compound & space group & case & theory & remark & density of states within about 0.4 eV of the Fermi level [states/eV per atom] \\
\hline
Ti5Si3O & P63/mcm & Zr substituting for Ti (8-fold site), 10% Zr & DFT (LDA) & - & 0.576 \\
CaNi₂P₄ & No. 70 & - & DFT (r2SCAN) & - & 0.371 \\
TaV₂W₃ & No. 123 & substitutional Nb impurity at the W site (Nb(W)) (next to 8 V and 6 W), site fraction 1/12 & DFT-PBEsol & - & 0.869 \\
CsCl-type VRu & - & substitutional Mn impurity at the vanadium site (Mn(V)), 6.25% Mn doping & DFT (r2SCAN) & doubtful: the cells may be in different spin or electronic states, so their differences needn't come from the stated change & 0.955 \\
alpha-MoB₂ & No. 191 & neutral B vacancy (VB), simulation box of 24 atoms & r2SCAN+rVV10 & doubtful: the average over energy may be far from the value at the Fermi level itself, and can even change the other way & 0.435 \\
Zr3O & R-3c & Pd substituting for Zr, 1 in 24 & BEEF-vdW & - & 0.697 \\
BaMgAuAg & No. 160 & neutral Mg-on-Au antisite defect (MgAu), simulation box of 32 atoms & rMS-RPBEl & - & 0.494 \\
SrSiS3 & Pm-3m & - & DFT (LDA) & - & 0.421 \\